Within GGA-PBEsol, a Be atom occupying a B lattice site in a sheet of UB2O6 (sublattice concentration 1/6) is found to have an electron affinity of 7.87 eV. Within r2SCAN meta-GGA, a (100)-oriented surface of Sc2Ga3AlN6 [C2/m, monoclinic] (13.6-Å-thick slab) is found to have an electron affinity of 2.91 eV. The (001) surface of InI2 [Pnna] (16.6 Å film) was studied in r2SCAN meta-GGA, where its electron affinity equals 4.11 eV. Within MS1, a thin (100)-oriented layer of CsVS3 (thickness: approx. 10 Å, indexing: ordered cell, substitution: O for outermost S) is found to have an electron affinity of 3.57 eV. Within rVV10, a 2D sheet of MgPSe3 [R-3, rhombohedral] (1-layer-thick film) is found to have an electron affinity of 4.11 eV. A (100)-oriented surface of Cd5S4Se [I-4, tetragonal] (4.6-Å-thick slab) was studied in HSE06 hybrid DFT, where its electron affinity equals 4.13 eV. A (100)-oriented surface of AgCuIn2S4 [I-42m, tetragonal] (8.5-Å-thick slab) was studied in vdW-DF3-opt2, where its electron affinity equals 5.48 eV. A (100)-oriented surface of In5PAs2Sb2 [I-4m2, tetragonal] (4.4-Å-thick slab) was studied in HSE06 hybrid DFT, where its electron affinity equals 3.52 eV. The (11-20) surface of Al4N2PAs [P3m1] (5.3 Å film) was studied in HSE06 hybrid DFT, where its electron affinity equals 3.48 eV. A (100)-oriented surface of K3InBr4 [I4/mmm, tetragonal] (13.1-Å-thick slab) was studied in DFT-LDA, where its electron affinity equals 2.11 eV. A (010)-oriented surface of Ba2Se3 [P-1, triclinic] (4.9-Å-thick slab) was studied in TASK, where its electron affinity equals 1.13 eV. A (100)-oriented surface of In4GaN5 [Imm2, orthorhombic] (5.2-Å-thick slab) was studied in r2SCAN meta-GGA, where its electron affinity equals 4.51 eV. The (001) surface of KHgSe [C2/m] (21.7 Å film) was studied in r2SCAN meta-GGA, where its electron affinity equals 2.40 eV. A (100)-oriented surface of YAgSSe [P2_1, monoclinic] (12.5-Å-thick slab) was studied in N12-SX, where its electron affinity equals 3.06 eV. A (010)-oriented surface of ZrSSe [Pnma, orthorhombic] (3.8-Å-thick slab) was studied in TASK, where its electron affinity equals 4.09 eV. A (010)-oriented surface of La3ScO6 [Amm2, orthorhombic] (18.7-Å-thick slab) was studied in optPBE-vdW, where its electron affinity equals 2.40 eV. The (010) surface of Ga3P2As [Cc] (17.5 Å film) was studied in r2SCAN meta-GGA, where its electron affinity equals 4.10 eV. Within GGA-PBEsol, a (010)-oriented surface of InBiS2 [P2_1/m, monoclinic] (11.1-Å-thick slab) is found to have an electron affinity of 4.77 eV. A (110)-oriented surface of SrGaTaO5 [C2/c, monoclinic] (10.4-Å-thick slab) was studied in WC, where its electron affinity equals 2.06 eV. Within TASK, a (101)-oriented surface of beta-Ag2CdI4 [I-42m, tetragonal] (22.7-Å-thick slab) is found to have an electron affinity of 2.96 eV. A (11-20)-oriented surface of BaRhBiO6 [P312, trigonal] (5.4-Å-thick slab) was studied in DFT-LDA, where its electron affinity equals 5.71 eV. Within GGA-PBEsol, a (001)-oriented surface of CsLiPbSe2 [C2/m, monoclinic] (9.8-Å-thick slab) is found to have an electron affinity of 2.32 eV. Within r2SCAN meta-GGA, a (11-20)-oriented surface of KIBr2 [R-3m, rhombohedral] (7.9-Å-thick slab) is found to have an electron affinity of 3.84 eV. A 2D sheet of SnB2O3F2 [P31m, trigonal] (1-layer-thick film) was studied in optB86b-vdW (remark: doubtful), where its electron affinity equals 6.44 eV. A (10-10)-oriented surface of InSbSe2 [R-3m, rhombohedral] (12.0-Å-thick slab) was studied in r2SCAN meta-GGA, where its electron affinity equals 4.23 eV. Within GGA-PBEsol, a (100)-oriented surface of Na2MgSnSe4 [I-4, tetragonal] (17.2-Å-thick slab) is found to have an electron affinity of 4.23 eV. A (101)-oriented surface of Ta2NbO6 [P4_2/mnm, tetragonal] (8.6-Å-thick slab) was studied in r2SCAN+D3(BJ), where its electron affinity equals 4.61 eV. A (11-20)-oriented surface of PdPbF6 [R-3m, rhombohedral] (3.7-Å-thick slab) was studied in HSE06 hybrid DFT, where its electron affinity equals 5.93 eV. A thin (110)-oriented layer of CdSnSb2 (thickness t ≈ 14 Å) was studied in vdW-DF3-opt2, where its electron affinity equals 4.58 eV. A (11-20)-oriented surface of CdGa2HfO6 [P-3m1, trigonal] (6.8-Å-thick slab) was studied in GGA-PBEsol, where its electron affinity equals 3.97 eV. A sheet of Re2SSeTe2 [P-1] (3 layers) was studied in r2SCAN meta-GGA, where its electron affinity equals 4.10 eV. Within HSE06 hybrid DFT, a 2D sheet of WSTe is found to have an electron affinity of 3.64 eV.